Calculated properties

According to MACE-MPA-0 (machine-learned potential), Al1 As4 Ga1 In2 [Pmm2, No. 25] has a lowest ω<sub>opt</sub>(Γ) (< 0 if imaginary) of 52.00 cm-1.
According to DFT (PBE), Mo1 Ru1 [P-6m2, No. 187] (-1.2% biaxial strain in the (0001) plane) has a lowest ω<sub>opt</sub>(Γ) (< 0 if imaginary) of 135.4 cm-1.
According to rigid-ion Morse (force field), Ge1 O8 Si1 Sn2 [R3m, No. 160] has a lowest ω<sub>opt</sub>(Γ) (< 0 if imaginary) of -44.49 cm-1.
At the DFT (PBEsol) level, C2 K2 Pt1 [P-3m1, No. 164] shows a lowest ω<sub>opt</sub>(Γ) (< 0 if imaginary) of 54.19 cm-1.
At the WC level, HgS (mercury(II) sulfide) [P6<sub>3</sub>mc, No. 186] (+2.25% biaxial strain in the (0001) plane, other dimensions held) shows a lowest ω<sub>opt</sub>(Γ) (< 0 if imaginary) of 23.67 cm-1.
According to SevenNet-l3i5 (machine-learned potential), ZnZrO3 [R3c] has a lowest ω<sub>opt</sub>(Γ) (< 0 if imaginary) of 60.32 cm-1.
At the DFT (PBE) level, In3 N4 Sc1 [Pm-3m, No. 221] (-4.5% biaxial strain in the (001) plane) shows a lowest ω<sub>opt</sub>(Γ) (< 0 if imaginary) of -139.4 cm-1.
According to PET-OMat-S (machine-learned potential), Mg2CdHgTe4 [Cm] has a lowest ω<sub>opt</sub>(Γ) (< 0 if imaginary) of 23.85 cm-1.